Simulation summary

RPBE predicts that F(ads) on bare RuAl(110), atomic adsorption (adsorbate density 1.00 nm^-2) has a shortest bond length between an F atom of the adsorbate and an Al atom of the surface of 1.77 Å. r²SCAN+rVV10 gives BF3 adsorbed on an amorphous Al2O3 surface carrying 7.2 F per nm² (molecularly adsorbed at 0.90 per nm²) (remark: one small patch, and a learned potential made the glass; the surface is metastable, as it has a lower form; a bond of the surface opens) a shortest bond length between an F atom of the adsorbate and an Al atom of the surface of 1.80 Å, a shortest bond length between an B atom of the adsorbate and an O atom of the surface of 1.43 Å and a largest change in boron-fluorine bond length on adsorption of 0.226 Å. rev-vdW-DF2 gives ClF3 adsorbed at the bare (110) facet of NiAl (coverage 1.08 per nm², reacted: split into Cl (on Al and Ni) and 3 × F (on Al), 3 Cl-F bonds opened) a shortest bond length between an F atom of the adsorbate and an Al atom of the surface of 1.66 Å. r²SCAN+rVV10 predicts that atomic F adsorbed on AlN(10-10), with one F on each top Al and one H on each top N (adsorbate density 1.08 nm^-2) (remark: a bond of the surface opens) has a shortest bond length between an F atom of the adsorbate and an Al atom of the surface of 1.71 Å.